Q: What does LAK ΔSCF on r2SCAN geometries give for an O atom (neighbours Zn at 1.91 Å (which has 4 O), In at 2.09 Å (6 O), In at 2.10 Å (6 O)) in amorphous indium-zinc oxide (1:2 In:Zn) (defect-free quenched configuration #5) (remark: not checked against measurements; a learned potential made the glass)?
A: The O 1s core-level shift (CLS) from the mean O binding energy in the pristine film is -0.32 eV.

Task: estimate the HSE06 ΔSCF on r2SCAN geometries result for an O atom (neighbours Ga at 1.88 Å (which has 4 O), Ga at 1.99 Å (4 O), Zn at 2.11 Å (4 O), Ga at 2.12 Å (4 O); 3.59 Å from the defect) at interstitial H (charge -1; as H on metal; nearest metals Ga at 1.6 Å, In at 2.1 Å, Zn at 2.9 Å, Zn at 3.4 Å and Zn at 3.4 Å) in amorphous oxide with a metal composition of In:Ga:Zn = 1:2:1 (remark: not checked against measurements; a learned potential made the glass; usually not the lowest form at this charge; includes a lasting rearrangement of the glass; without the cell's charged background, about 0.2 eV higher per unit of positive charge).
Answer: O 1s core-level shift (CLS) from the mean O binding energy in the pristine film 0.73 eV

Q: What does r2SCAN ΔSCF give for a gallium–yttrium defect pair (GaAl–YAl) in alpha-Al2O3 (charge 0, atom: O with 2 Al at 1.83 to 1.85 Å, 1 Ga at 2.04 Å and 1 Y at 2.28 Å, 2.0 Å from the defect) (remark: such values missed their lab check)?
A: The ΔBE(O 1s) vs. defect-free bulk is -0.51 eV, the initial-state component of the oxygen 1s XPS chemical shift, referenced to the defect-free host is -0.23 eV and the screening contribution to the O 1s binding-energy shift with respect to the pristine crystal is -0.28 eV.

Q: What does r2SCAN ΔSCF give for an O atom (of a hydroxyl; neighbours In at 2.18 Å (which has 6 O), In at 2.29 Å (6 O), In at 2.56 Å (6 O); H at 0.975 Å; 0.97 Å from the defect) at interstitial H (charge +1; as a hydroxyl; nearest metals Zn at 2.5 Å, In at 2.6 Å, In at 2.7 Å, In at 2.9 Å and In at 3.1 Å) in amorphous indium-zinc oxide (5:1 In:Zn) (remark: a learned potential made the glass; without the cell's charged background, about 0.2 eV higher per unit of positive charge)?
A: The O 1s core-level shift (CLS) from the mean O binding energy in the pristine film is 1.13 eV.

Q: What does HSE06 ΔSCF give for an O atom (bonded to 1 Ga at 1.89 Å, 2 Zn at 2.00 to 2.02 Å and 1 Hf at 2.32 Å; 2.8 Å from the defect's centre; 0.6 Å into the amorphous InGaZn4O7 from the interface) at an O vacancy with 2 N in place of 2 O beside it (charge 0; 1.1 Å into the amorphous InGaZn4O7 from the interface) in a stack of a-HfO2 on a-InGaZn4O7 (remark: atoms' shifts narrowly missed their lab check; one small model of the interface; includes a wider rearrangement of the stack)?
A: The O 1s core-level shift (CLS) referenced to the same atom in the defect-free cell is -0.88 eV.

Task: estimate the HSE06 ΔSCF result for an O atom (bonded to 2 Ge at 1.74 to 1.77 Å with an angle of 128°; 3.2 Å from the defect's centre; 0.6 Å into the amorphous GeO2 from the interface) at a Ge dangling bond (backed by three Ge) with added F (charge 0; 0.7 Å into the Ge from the interface) in a stack of GeO2/Ge(001) structure after nitridation (remark: atoms' shifts narrowly missed their lab check; one small model of the interface).
Answer: O 1s BE shift (reference: mean peak position inside the amorphous GeO2, defect absent) -0.98 eV

Q: What does HSE06 ΔSCF on r2SCAN+rVV10 geometries give for an O atom (in CHCoO2; bonded to C and Co; one of 2 alike) of the adsorbed product of the step O-Co(C5H5)* + HCOOH → O-Co(O2CH)* + CpH (earlier: CoCp2 binds at O-H and loses Cp as CpH) on α-cristobalite SiO2(101) with 4.9 single silanols per nm² (coverage 0.61 per nm²) (remark: not checked against measurements; the product may have lower forms)?
A: The O 1s BE shift (reference: O attached to C in HCOOH vapor) is -0.73 eV.

Q: What does r2SCAN ΔSCF give for an O atom (neighbours Ga at 1.86 Å (which has 4 O), Ga at 1.89 Å (3 O), Zn at 1.91 Å (3 O); 2.85 Å from the defect) at an O vacancy with one H 3.8 Å away (charge -1; as H on metal; the missing O was bonded to 2 Ga and 1 Zn; the metals nearest to the vacant site are Zn at 1.7 Å, Ga at 1.8 Å, Zn at 2.1 Å, Zn at 2.4 Å and Zn at 2.8 Å) in amorphous gallium-zinc oxide (1:2 Ga:Zn) (remark: not checked against measurements; a learned potential made the glass; metals trap two of the electrons, and in HSE06 such forms are almost never as stable as charge +1; without the cell's charged background, about 0.2 eV higher per unit of positive charge)?
A: The O 1s core-level shift (CLS) from the mean O binding energy in the pristine film is 0.03 eV.

Q: What does r2SCAN ΔSCF on HSE06 geometries give for an O atom (bonded to 2 Ga at 1.91 to 2.02 Å and 2 In at 2.17 to 2.48 Å; 4.4 Å from the defect's centre; 4.4 Å into the amorphous InGaZnO4 from the interface) at an O vacancy (charge +2; 0.9 Å into the amorphous InGaZnO4 from the interface) in a stack of amorphous HfO2 on amorphous InGaZnO4 (remark: atoms' shifts narrowly missed their lab check; one small model of the interface; includes a wider rearrangement of the stack)?
A: The O 1s BE shift (reference: mean peak position inside the amorphous InGaZnO4, defect absent) is 0.89 eV.

Q: What does HSE06 ΔSCF on r2SCAN geometries give for an O atom (neighbours Ga at 1.81 Å (which has 4 O), Ga at 1.95 Å (5 O), In at 2.22 Å (6 O); 2.66 Å from the defect) at an O vacancy (charge 0; the missing O was bonded to 1 In and 3 Ga; nearest metals Ga at 1.6 Å, Ga at 1.7 Å, Ga at 2.3 Å, In at 2.7 Å and Ga at 3.2 Å) in amorphous In-Ga oxide (In:Ga = 1:2) (remark: not checked against measurements; a learned potential made the glass)?
A: The O 1s core-level shift (CLS) from the mean O binding energy in the pristine film is -0.12 eV.

Task: estimate the HSE06 ΔSCF on HSE06+D3(BJ) geometries result for an O atom (bonded to 3 Hf at 2.01 to 2.28 Å; 2.4 Å from the defect's centre; 3.7 Å into the amorphous HfO2 from the interface) at an O vacancy (charge +2; 2.1 Å into the amorphous HfO2 from the interface) in a stack of amorphous HfO2 on monolayer WS2 (remark: atoms' shifts narrowly missed their lab check; one small model of the interface; includes a wider rearrangement of the stack).
Answer: O 1s BE shift (reference: mean peak position inside the amorphous HfO2, defect absent) 0.72 eV

Q: What does RPBE ΔSCF on r2SCAN+rVV10 geometries give for an O atom (bonded to W, and to Rh of the surface) of intact adsorbed WOCl4 on uncovered (111) face of rhodium (surface coverage 1.01 nm⁻²) (remark: not checked against measurements; partly dissociated, with a bond stretched by over 18%; at best metastable, as a reacted form is lower)?
A: The O 1s binding energy shift relative to O bonded to W in gas-phase WOCl4 (work function of the adsorbate-free surface added) is -3.14 eV.